Computed values

| formula | space group | system | theory | substitution energy [eV] |
|---|---|---|---|---|
| Zr₂Co₃Si₄ | P2₁/c, no. 14 | substitutional tantalum on the zirconium site, sublattice concentration 1/8 | HSE06 | 0.82 |